First-principles data

Y2Co3IrP4 (P-4m2, No. 115)
functional: r²SCAN
states at the Fermi level: 0.29 per eV per atom

CaGeAs (P4/nmm, No. 129)
functional: r²SCAN
resistivity times mean free path along worst axis: 45.8 ×10⁻¹⁶ Ω m²